- Co2Na11K3O9 (P3): PBE+U cell volume per atom 15.9 A^3/atom
- MoTiN2 (Cc), -1.5% isotropic strain within the (100) plane: r2SCAN cell parameter a 5.841 Å, cell length b 9.873 Å, c-axis length 5.429 Å, crystallographic density Dx 7.291 g/cc, mean nearest-neighbour distance 2.117 Å, shortest bond length from N to its first coordination sphere 2.098 Å
- galena (lead sulphide), +1.6% uniaxial deformation along [001]: GLLB-SC hole conductivity effective mass (directional harmonic mean) 0.178 m_e [lab value: unstrained PbS (Fm-3m): hole mass = 0.1 m_e]
- MnCoNi (P3m1), +3% biaxial strain in the (0001) plane: PBEsol (remark: doubtful) E_strain 29.80 meV per atom
- NbTaN2 (P-6), -3% isotropic strain within the (0001) plane: PBEsol cell parameter a 5.028 Å, c-axis length 5.881 Å, crystallographic density Dx 11.68 g/cc, mean nearest-neighbour distance 2.040 Å, shortest bond length from N to its first coordination sphere 1.995 Å, maximum first-shell N–neighbour separation r_max 2.133 Å
- lanthanum chromium oxide (LaCrO3) (R-3c): PBE calculated band gap 1.69 eV [lab value: LaCrO3 (orthorhombic, Pnma): optical gap = 3.4 eV (optical measurement)]
- NbCoB (P-62m): PET-OMat-S (machine-learned potential) arithmetic mean of the Voigt and Reuss shear moduli 137.0 GPa, Hill-averaged Young's modulus 347.4 GPa, stiffness matrix element C11 416.1 GPa, stiffness matrix element C12 141.7 GPa, stiffness matrix element C13 191.8 GPa, stiffness matrix element C33 361.3 GPa
- IrPtSi (F-43m): PBEsol crystallographic density Dx 15.53 g/cc, mean nearest-neighbour distance 2.434 Å, cell parameter a 5.621 Å, average Ir-site bond length (4 nearest neighbors) 2.434 Å
- MoSSe (P63mc), +1.5% isotropic strain within the (0001) plane: TASK calculated minimum vertical band gap 1.610 eV
- WNbS2Se2 (P3m1), -0.8% isotropic strain within the (0001) plane: MS2 electronic density of states near the Fermi level (within about 0.2 eV) 0.446 states/eV per atom
- graphite (carbon) (P63/mmc), +1% isotropic strain within the (0001) plane: rev-vdW-DF2 cell parameter a 2.490 Å, c-axis length 6.652 Å, crystallographic density Dx 2.233 g/cc, mean nearest-neighbour distance 1.438 Å, shortest bond length from C to its first coordination sphere 1.438 Å, maximum first-shell C–neighbour separation r_max 1.438 Å [lab value: unstrained C (graphite, P63/mmc): a = 2.461, c = 6.708 Å (288 K, X-ray diffraction), density = 2.26 g/cm³ (298 K)]
- InGa2AlP4 (Amm2), -3% biaxial strain in the (100) plane: HSE06@PBE calculated band gap 1.66 eV